Computed values

Formula	System	Theory	Remark	log10 of the reactive sticking probability at 300 °C, assuming no blocking by the layer
reaction chd* → cyclo[CH2CHCHCHCHCH]* + H* on Ru(0001) precovered with 3.1 Me-amd per nm²	1.59 nm² cell, Me-amd: N,N'-dimethylacetamidinate, chd: 1,3-cyclohexadiene	harmonic transition-state theory on rev-vdW-DF2	this method missed its lab check on clean surfaces' barriers; any barrier to entering the layer is left out; may be too fast, as any rise to the separated fragments isn't counted	-6.9
reaction Ir(MeCp)(cod)* → Ir(cod)* + (MeCp)* on Ir(111) precovered with 1.2 (MeCp) per nm²	1.61 nm² cell, cod: 1,5-cyclooctadiene	harmonic transition-state theory on r²SCAN+rVV10//rev-vdW-DF2	the same calculation in rev-vdW-DF2 missed its lab check on clean surfaces' barriers; the path may rise further; any barrier to entering the layer is left out; only an estimate, as no saddle converged; may be too fast, as any rise to the separated fragments isn't counted	-3.2
reaction Rh(EtCp)(cod)* → Rh(cod)* + (EtCp)* on Rh(211) precovered with 11.2 H per nm²	1.78 nm² cell, cod: 1,5-cyclooctadiene	harmonic transition-state theory on r²SCAN+rVV10//rev-vdW-DF2	the same calculation in rev-vdW-DF2 missed its lab check on clean surfaces' barriers; the slab's lower magnetic state isn't used; may be too fast, as any rise to the separated fragments isn't counted	0.0
the reaction MoO2(acac)2* → MoO(acac)2* + O* on Mo(110) precovered with 9.1 NH per nm²	1.75 nm² cell, acac: acetylacetonate	harmonic transition-state theory on RPBE//rev-vdW-DF2	the layer has a lower arrangement that the search missed; the barrier may be too high, as the path starts above the reactants' lowest state; the layer rearranges into a higher form than its reference, and a lower one may exist; any barrier to entering the layer is left out; may be too fast, as any rise to the separated fragments isn't counted	-23.6